DFT results

- beta-Ge3N4 [P63/m]: PBE (remark: doubtful: it includes the strain energy of another functional's geometry) formation energy from the elements -0.02 eV atom⁻¹ [expt.: Ge3N4 (phase not stated): formation enthalpy = -61.9 kJ/mol (298 K)]
- tetragonal ordered Cd0.5Zn0.5Te [I-42d], (110) surface plane, 8.9 Å film: HSE06@PBE electron affinity 3.30 eV
- rhombohedral MnBi2Se2Te2 [R-3m]: LDA lowest q = 0 optical phonon frequency ν_opt (minus sign if imaginary) 36.05 cm-1
- Hg6Si2O7, Zn dopant on a Hg site (site 2 of 2) in a sheet, 8.33% Zn: PBE computed largest eigenvalue gap in the neighborhood of the Fermi level 1.893 eV, computed highest occupied to lowest unoccupied eigenvalue gap 1.893 eV
- orthorhombic ordered Sn0.5Si0.5O2 [Cmmm]: PBE0@PBE computed largest eigenvalue gap in the neighborhood of the Fermi level 4.851 eV, computed highest occupied to lowest unoccupied eigenvalue gap 4.851 eV
- trigonal HfSeTe [P3m1]: LDA+SOC D(E) averaged from about 0.2 eV below to about 0.2 eV above E_F 0.251 states/eV per atom, Fermi velocity averaged over the Fermi surface 4.247 10⁵ m/s
- monoclinic SnSSe [P2_1/m], Al dopant on a Sn site, 25% Al: r2SCAN+D3(BJ) unit cell dimension a 5.776 Å, lattice constant b 3.700 Å, unit-cell parameter c 6.453 Å, mean dopant-site bond length (CN = 6) 2.521 Å, change in cell volume per atom -7.050 %
- InBi, (100)-oriented slab, about 7 Å thick, with Sb for the outermost Bi: optB88-vdW workfunction 4.34 eV
- cubic TaC [F-43m], (110) surface plane, 8.5 Å film: PET-MAD-S 1.6 (machine-learned potential) surface energy σ 2.50 J m-2 [expt.: TaC (phase not stated): mean surface energy = 1.29 J/m² (1373 K)]
- tetragonal LiBGeO4 [I-4], (100) surface plane, 4.6 Å film: PBE ionisation energy 6.93 eV
- trigonal ordered Hf0.5Zr0.5S1.5Te0.5 [P3m1], Ta dopant on a Hf site, 1 in 4: r2SCAN+D3(BJ) unit cell dimension a 3.674 Å, unit-cell parameter c 12.29 Å, mean dopant-site bond length (CN = 6) 2.503 Å, change in cell volume per atom -1.942 %
- trigonal In2GaSbAs2 [P3m1], Ge dopant on an As site (next to 3 Ga and 1 In), 1 in 8: PET-OMAD-S (machine-learned potential) substitution energy 0.63 eV
- monoclinic Nb3Mo4 [C2/m], (110) surface plane, 13.1 Å film: PBE D(E) averaged from about 0.2 eV below to about 0.2 eV above E_F 0.730 states/eV per atom
- trigonal ordered In0.5Ga0.5Sb [P3m1]: PBE (remark: doubtful) elastic constant C44 18.30 GPa, ν_VRH 0.261, empirically estimated Vickers hardness 3.386 GPa, polycrystalline longitudinal elastic wave velocity v_l 3.604 km s⁻¹, polycrystalline transverse sound velocity 2.049 km s⁻¹, Debye temperature from elastic constants 210.8 K
- TaPbS2 [P63/mmc], As substituting for Pb, 1 in 8: PBEsol (remark: doubtful: the cells may differ in a second way, such as a distortion that only some of them made, so their differences needn't come from the stated change) mean dopant-site bond length (CN = 2) 2.770 Å
- tetragonal V2FeCoPd6Ni6 [I-42m]: vdW-DF-cx (remark: doubtful: it includes the strain energy of another functional's geometry) formation energy from the elements -0.08 eV atom⁻¹
- epsilon-In2S3, (0001) surface plane, 6.0 Å film: PBEsol electron affinity 4.65 eV
- trigonal HgTe [P3_221], Zn dopant on a Hg site, 1 in 12: PBE unit-cell parameter c 10.40 Å, mean dopant-site bond length (CN = 2) 2.660 Å, change in cell volume per atom -1.145 %
- trigonal ordered Cd0.5Hg0.5Se0.5Te0.5 [P3m1], neutral Te vacancy, 36-atom cell, from the pure elements: PET-OMat-S+D3(BJ) (machine-learned potential) formation enthalpy 1.35 eV
- monoclinic Hf2ZrS5Se [Cm]: PET-OMat-S+D3(BJ) (machine-learned potential) V/N 22.1 Å^3/atom
- cubic FeIrAl2 [Fm-3m], Zn dopant on an Al site, 25% Zn: RPBE D(E) averaged from about 0.4 eV below to about 0.4 eV above E_F 0.780 states/eV per atom, spin polarisation near the Fermi level -65.03 %, total spin moment m_s of the cell 1.812 Bohr magnetons, highest spin magnetic moment among all atomic sites 0.931 Bohr magnetons
- In2O3, (0001)-oriented slab, about 10 Å thick, with Sc for the outermost In: PBE electron affinity 4.51 eV
- hexagonal VReB4 [P-6m2], neutral Re vacancy, 24-atom cell: PBEsol D(E) averaged from about 0.4 eV below to about 0.4 eV above E_F 0.455 states/eV per atom
- orthorhombic FeNiB2 [Amm2]: BLYP D(E) averaged from about 0.2 eV below to about 0.2 eV above E_F 0.442 states/eV per atom, Fermi velocity averaged over the Fermi surface 2.969 10⁵ m/s, spin polarisation near the Fermi level 7.24 %, highest spin magnetic moment among all atomic sites 0.822 Bohr magnetons
- Nb4AlC3 MAX phase: PBEsol D(E) averaged from about 0.4 eV below to about 0.4 eV above E_F 0.301 states/eV per atom
- InSbSe3, sheet: LDA (remark: doubtful: it includes the strain energy of another functional's geometry) formation energy from the elements -0.31 eV atom⁻¹
- Co2Ni2As3P [Pmm2]: PBE (remark: doubtful: the cell and its end members may not have kept one structure) formation energy referenced to the Pmma phases of CoNiAs2 and CoNiP2 9.898 meV atom⁻¹
- hexagonal YSc3B8 [P6/mmm], C dopant on a B site (site 1 of 2), 1 in 16: r2SCAN unit cell dimension a 6.321 Å, unit-cell parameter c 3.633 Å, mean dopant-site bond length (CN = 3) 1.744 Å, change in cell volume per atom -1.499 %
- monoclinic HfGeSi4N8 [Pm]: MACE-MPA-0 (machine-learned potential) formation energy from the elements -0.96 eV atom⁻¹
- trigonal MgZn2O3 [P3m1], (11-20) surface plane, 9.7 Å film: PBE (remark: doubtful: it includes the strain energy of another functional's geometry) surface energy σ 1.06 J m-2
- ZrSiC2 [R3m], (11-20) surface, 8.2 Å film: SevenNet-l3i5 (machine-learned potential) surface energy σ 0.90 J m-2
- MnP-type PtSi, (100) surface plane, 11.2 Å film: PBEsol surface energy σ 1.75 J m-2